DFT results

Formula & Symmetry & System & Functional & Remark & Result & observed \\
\hline
IrAl8 & I4/mmm & -2.25% biaxial strain in the (110) plane, other dimensions held & DFT-HSE06 & - & N(E) within ~0.2 eV of EF 0.363 states/eV per atom; strain energy 13.81 meV per atom; average in-plane stress (tensile positive) -6.898 GPa & - \\
PdIn & Pm-3m & +2.4% biaxial strain in the (110) plane & DFT-HSE06 & - & theoretical bandgap energy 0.0 eV & unstrained PdIn (B2, Pm-3m): band gap = 0 eV (a metal, no gap) \\
BaCaMnO4 & I4mm, no. 107 & +1% strain applied along the [001] axis & DFT-HSE06 & - & theoretical bandgap energy 2.2 eV & - \\
Pd4Ni & R-3m, no. 166 & FM spin arrangement & DFT-r2SCAN & - & net spin moment 0.5 μ_B/atom & - \\
Hf2Pt2S3Se5 & P3m1, no. 156 & +2% strain applied along the [1-100] axis & HSE06+D3 & - & mean transverse strain ε_trans -0.556 % & - \\
ordered LaAs0.8Sb0.2 & R-3m, no. 166 & - & SevenNet-l3i5 (machine-learned potential) & - & volume per atom 31 A^3/atom & - \\
In5SbTe9 & P31m, no. 157 & - & SCAN+rVV10 & - & N(E) within ~0.4 eV of EF 0.271 states/eV per atom & - \\
YMn2PbSi & I4mm, no. 107 & - & DFT (LDA) & not the ground state & volume per atom 17 A^3/atom & - \\
TiSn3S8 & R-3m & -2% biaxial strain in the (11-20) plane & DFT-r2SCAN & - & lattice strain Δd/d0 of the (11-20) planes 1.258 % & - \\
CoPtNi3Al5 & I4mm & +3% biaxial strain in the (001) plane & DFT-r2SCAN & - & N(E) within ~0.4 eV of EF 0.509 states/eV per atom; strain energy 6.419 meV per atom; average in-plane stress (tensile positive) 2.972 GPa & - \\
Ba3GeAlSn2 & Imm2 & - & DFT-HSE06 & - & θD from elastic constants 210.0 K & - \\
Mo4NiGaC2 & P-6m2, no. 187 & - & DFT-PBEsol & - & reflectivity at 589 nm 57.27 %; real part of the complex refractive index at 589 nm 3.575; real part of the complex refractive index at 193 nm 2.061; k at 193 nm 2.414 & - \\
Os2BC & P-6m2, no. 187 & - & DFT-PBEsol & - & E_f 0.3 eV atom⁻¹ & - \\
TiMo3W2PtCu & Pm, no. 6 & - & PET-OMat-S (machine-learned potential) & without LO-TO splitting & maximum zone-center phonon frequency (no LO-TO splitting) 348 1/cm & - \\
MgBi2O4 & C2/m, no. 12 & at a pressure of 6 GPa & DFT-r2SCAN & - & volume per atom 13 A^3/atom & - \\
Pd7GeSi6 & P4/mmm, no. 123 & - & DFT-PBEsol & - & N(E) within ~0.4 eV of EF 0.367 states/eV per atom & - \\
Hf3Ni & Cmcm, no. 63 & - & r²SCAN+rVV10 & doubtful: it includes the strain energy of another functional's geometry & E_f -0.2 eV atom⁻¹ & - \\
RbVCl6 & C2/m, no. 12 & - & DFT-PBEsol & without LO-TO splitting & maximum zone-center phonon frequency (no LO-TO splitting) 344 1/cm & - \\
DyNi2Pb & Fm-3m, no. 225 & - & MACE-MPA-0 (machine-learned potential) & without LO-TO splitting & maximum zone-center phonon frequency (no LO-TO splitting) 133 1/cm & - \\
MgLi2SiTe4 & I-42m, no. 121 & - & DFT-HSE06 & - & volumetric mass density 3.969 g/cm^3; ⟨dNN⟩ 2.610 Å; length of lattice vector a 6.188 Å; cell parameter along the c axis 12.60 Å; mean bond length between the Li site and its 4 nearest neighbours 2.726 Å & - \\
Mg3Zn3S5Se & P1, no. 1 & - & DFT-PBEsol & - & volume per atom 21 A^3/atom & - \\
anti-ThCr2Si2-type Dy2BiO2 & - & at a pressure of 5 GPa & DFT-PBEsol & - & volumetric change -6.994 % & - \\
Ba2UCdO6 & Fm-3m & - & MACE-MPA-0 (machine-learned potential) & - & volume per atom 17 A^3/atom & - \\
Rb2PtBrCl2I & Amm2, no. 38 & - & DFT (LDA) & doubtful & hole eff. mass (directional harmonic avg.) 2.906 m₀ & - \\